Calculated properties

bare TiN(100) slab, reaction MoOF4 → MoOF3* + F* at a full inhibitor layer of butanethiol (bound by BuSH → C4H9S* + ½ H2; 5.6 per nm²), less one molecule per cell,, 1.78 nm² cell, gas at 10 Pa | transition-state theory on r2SCAN+rVV10 (remark: not checked against measurements; from a constrained structure, not a true saddle; the inhibitors move aside, over an unknown barrier; the reference layer relaxed to a lower form; the top may be a constrained point on the way into the layer; with estimated vibrations) | log10 of the backward rate constant (s⁻¹) at 400 °C 2.6
clean W(110) surface, reaction HfCp2Me2 → Hf(C5H5)2Me* + Me* (HfCp2Me2 = bis(cyclopentadienyl)dimethylhafnium) at a full inhibitor layer of trimethoxy(propyl)silane (bound by Si(nPr)(OMe)3 → SiC5H13O2* + CH2O* + ½ H2; 2.0 per nm²), 1.48 nm² cell, gas at 10 Pa | transition-state theory on r2SCAN+rVV10 (remark: not checked against measurements; a product has no bond to the surface, and might desorb; an unconfirmed saddle; the inhibitors move aside, over an unknown barrier; with estimated vibrations) | log10 of the backward rate constant (s⁻¹) at 250 °C 0.5
a-SiO2 (4.1 OH/nm²), reaction Ru(chd)(CO)3 → Ru(chd)(CO)2* + CO (Ru(chd)(CO)3 = tricarbonyl(1,3-cyclohexadiene)ruthenium) at a full inhibitor layer of (dimethylamino)trimethylsilane (bound by SiMe3(NMe2) + H* → SiC3H9* + C2H7N; 2.8 per nm²), less one molecule per cell,, 1.45 nm² cell, gas at 10 Pa | transition-state theory on r2SCAN+rVV10 (remark: not checked against measurements; a product has no bond to the surface, and might desorb; one patch of a glass that a learned potential made; the slab has a lower form; with estimated vibrations) | log10 of the backward rate constant (s⁻¹) at 250 °C 11.2 | Arrhenius activation energy for desorption of the gaseous product at 250 °C 0.19 eV | log10(A_des / s⁻¹) for the gaseous product at 250 °C 13.5 | lg(k_des/s⁻¹) for gaseous product desorption, T = 250 °C 11.6
clean Cu(111) surface, reaction [C11H19O2]* + Hf(NMe2)4 → NMe2* + [C11H19O2]Hf(NMe2)3* (Hf(NMe2)4 = tetrakis(dimethylamido)hafnium) at a full inhibitor layer of 2,2,6,6-tetramethyl-3,5-heptanedione (enol) (bound by Hthd → C11H19O2* + ½ H2; 1.3 per nm²), 1.48 nm² cell, gas at 10 Pa | transition-state theory on rev-vdW-DF2//r2SCAN+rVV10 (remark: not checked against measurements; a product has no bond to the surface, and might desorb; an unconfirmed saddle; with estimated vibrations) | log10 of the backward rate constant (s⁻¹) at 250 °C 5.5
clean Mo(110) surface, reaction HfCl4 → HfCl3* + Cl* at a full inhibitor layer of butylphosphonic acid (bound by BuPO3H2 → PC4H10O3* + ½ H2; 5.9 per nm²), 1.54 nm² cell, gas at 10 Pa | transition-state theory on rev-vdW-DF2//r2SCAN+rVV10 (remark: not checked against measurements; a higher saddle may lie on the way; a product has no bond to the surface, and might desorb; an inhibitor lifts off the surface, over an unknown barrier; from a constrained structure, not a true saddle; includes a rearrangement of the surface; the inhibitors move aside, over an unknown barrier; the top may be a constrained point on the way into the layer; with estimated vibrations) | log10 of the backward rate constant (s⁻¹) at 250 °C -0.5
a-Al2O3 (7.2 OH/nm²), reaction O-H* + MoO2Cl2 → O-MoO2Cl* + HCl at a full inhibitor layer of CF3COOH (bound by CF3COOH + OH* → C2O2F3* + H2O; 3.6 per nm²), 1.11 nm² cell, gas at 10 Pa | transition-state theory on HSE06-D3(BJ)//r2SCAN+rVV10 (remark: not checked against measurements; an unconfirmed saddle; one patch of a glass that a learned potential made; other bonds change too; the slab has a lower form; with estimated vibrations) | log10 of the backward rate constant (s⁻¹) at 400 °C 7.3
amorphous HfO2 with 6.7 OH per nm², reaction Hf(NEtMe)4 → HfC12H32N4(H)* (in which the surface's O-H bond parts, with what it took from the surface in brackets; Hf(NEtMe)4 = tetrakis(ethylmethylamido)hafnium) at a full inhibitor layer of aniline (bound by aniline + OH* → C6H6N* + H2O; 4.2 per nm²), less one molecule per cell,, 1.19 nm² cell, gas at 10 Pa | transition-state theory on ωB97M-V//r2SCAN+rVV10 (remark: not checked against measurements; one patch of a glass that a learned potential made; with estimated vibrations) | log10 of the backward rate constant (s⁻¹) at 250 °C 10.0
clean Ru(0001) surface, reaction RuO4 → RuO3* + O* at a full inhibitor layer of 3-hexyne (bound by hexyne → C6H9* + ½ H2; 3.2 per nm²), less one molecule per cell,, 1.57 nm² cell, gas at 10 Pa | transition-state theory on rev-vdW-DF2//r2SCAN+rVV10 (remark: not checked against measurements; from a constrained structure, not a true saddle; other bonds change too; with estimated vibrations) | log10 of the backward rate constant (s⁻¹) at 250 °C -1.9
NH2/NH-terminated amorphous Si3N4 (4.3 NH2/nm², 4.3 NH/nm²), reaction C5H9O2* + H2 → tBuCOOH + H* at a full inhibitor layer of pivalic acid (bound by tBuCOOH + NH2* → C5H9O2* + NH3; 3.4 per nm²), 1.16 nm² cell, gas at 10 Pa | transition-state theory on r2SCAN+rVV10 (remark: this method missed its lab check on layers' densities and losses; a higher saddle may lie on the way; its edge-sharing tetrahedra may be unusually reactive; one patch of a glass that a learned potential made; the slab has a lower form) | log10 of the backward rate constant (s⁻¹) at 250 °C -3.3 | log10 of the reaction probability at 250 °C -21.5